{"compound": "BPSe4", "space_group": "I-4", "system": "neutral P_i, 30-atom host supercell, chemical potentials taken from the elemental phases", "method": "MACE-MPA-0 (machine-learned potential)", "E_f [eV]": 0.81}
{"compound": "BeTl2GeTe4", "space_group": "I-42m", "system": "(001) surface, 16.4 Å film", "method": "HSEsol", "valence band maximum below the vacuum level [eV]": 5.15}
{"compound": "Co7Al", "space_group": "Fm-3m", "system": "Ga_Co (next to 12 Co), 1 in every 28 substituted", "method": "PBEsol+DMFT", "maximum PM-phase persistent d-shell moment [μ_B]": 0.706, "max. instantaneous d moment [μ_B]": 1.622}
{"compound": "ScZn2Ga2", "space_group": "I4/mmm", "system": "(100) surface, 5.9 Å film", "method": "HSE06", "electron work function [eV]": 4.38}